Computed values

formula; symmetry; case; method; remark; result
Ag4Ta7VF48; P1; -; HSE06 hybrid DFT; -; computed band-gap energy (incl. SOC) 3.19 eV
imiterite HgAg2S2; -; H_i defect; the study of a defect (r2SCAN, against HSE06's band edges); -; defect formation energy at mid-gap under the most favorable growth conditions 0.65 eV
Ga2CuAsSe2; Cm; -; r2SCAN meta-GGA; -; net magnetic moment μ 0.00 μ_B/atom
BiIn17Mo3O36; P1; -; HSE06 hybrid DFT; -; computed energy band gap 2.71 eV
Zn2GeTe4; I-4; -; r2SCAN+rVV10; -; "weighted surface energy of the Wulff shape 0.51 J/m^2; dominant facet family's share of the equilibrium crystal shape (ECS) area 34 %; equilibrium morphology flatness 1; Wulff shape elongation 1.03; sphericity of the Wulff shape 0.95; formation energy ΔEf for a 5 nm crystallite -0.190 eV per atom"
CdLaO; P4/nmm; -; r2SCAN meta-GGA; -; V/N 23.4 A^3/atom
arsenic pentaselenide; P-1; -; r2SCAN meta-GGA; -; "shear modulus of elasticity 4 GPa; modulus of elasticity 9 GPa"
Sn2Pt3; P63/mmc; -; r2SCAN meta-GGA; -; net magnetic moment μ 0.00 μ_B/atom
ZnRb2GeTe4; I-42m; -; HSE06 hybrid DFT; -; computed energy band gap 1.30 eV
FePt8; I4/mmm; (301) surface; r2SCAN meta-GGA; on (301), next to Pt; "dissociation barrier of adsorbed H2S (r2SCAN) 0.10 eV; r2SCAN dissociative adsorption energy of H2S (adjacent fragments) -1.70 eV; energy of the H2S dissociation transition state with the r2SCAN functional -0.801 eV"
In3Se2S2; C2/m; -; r2SCAN+rVV10; -; E_form -0.68 eV per atom
CdMgO2; R-3m; -; r2SCAN meta-GGA; -; E_form of the lowest-energy stoichiometric antisite pair 0.44 eV
InY4N3; P63/mmc; V_N[0] defect; r2SCAN meta-GGA; -; change in net spin moment caused by a single vacancy 0.00 μ_B
Tc2Ba3O8; R-3m; -; r2SCAN meta-GGA; -; computed energy band gap 1.46 eV
Pd3SmS4 (211) surface; Pm-3n; -; r2SCAN meta-GGA; -; workfunction 5.06 eV
CoV8; I4/mmm; -; r2SCAN meta-GGA; -; "max. atomic moment 1.08 μ_B; magnetization 0.05 T; magnitude of the spin polarization at the Fermi level 14 %; energy advantage of parallel spin alignment over the best alternative arrangement 21 meV per magnetic atom"